Task: estimate the PBEsol ΔSCF on r²SCAN+rVV10 geometries result for a C atom (bonded to 3 H and C; one of 8 alike) of intact adsorbed Hf(OiPr)4 on amorphous SiO2 with 4.1 OH per nm² (coverage 0.34 per nm²) (remark: its lab check passed, but had no case like this; one small patch, and a learned potential made the glass; the surface is metastable, as it has a lower form; at best metastable, as a reacted form is lower).
Answer: C 1s binding energy (referenced to the vacuum level of the adsorbate-free surface, calibrated to one measured line) 289.97 eV

Q: What does r²SCAN ΔSCF on r²SCAN+rVV10 geometries give for a C atom (bonded to H and 2 C) of intact adsorbed acetylacetone (enol) on hydroxylated anatase TiO2(001) at a terminal OH coverage of 4.7 nm⁻² (coverage 0.78 per nm²) (remark: the real surface's full reconstruction is left out)?
A: The C 1s binding energy (referenced to the vacuum level of the adsorbate-free surface, calibrated to one measured line) is 290.33 eV.